DFT-r2SCAN predicts that GaCoPt2 (space group I4/mmm, No. 139) has a Pt–Co nearest-neighbor distance of 2.67 angstrom and a Pt–Ga nearest-neighbor distance of 2.67 angstrom.